Computed values

Q: What does r2SCAN give for Ca$_{11}$Al$_{14}$O$_{32}$ (C2, No. 5)?
A: The elastic constant C$_{44}$ is 49.2 GPa, the elastic constant C$_{55}$ is 54.7 GPa, the elastic constant C$_{66}$ is 49.6 GPa, the elastic constant C$_{15}$ is 2.7 GPa, the elastic constant C$_{25}$ is -0.7 GPa and the elastic constant C$_{35}$ is 0.3 GPa.

Task: estimate the r2SCAN result for AgGaGeS4 (I-4).
Answer: elastic constant C$_{11}$ 59.4 GPa, elastic constant C$_{12}$ 21.9 GPa, elastic constant C$_{13}$ 36.5 GPa, elastic constant C$_{33}$ 56.5 GPa, elastic constant C$_{44}$ 27.0 GPa and elastic constant C$_{66}$ 22.5 GPa